Simulation summary

According to EAM (force field), AgAu2Cu2 (space group C2/c) has a transverse speed of sound in a polycrystal of 1.566 km/s and an elastic Debye temperature of 213.3 K.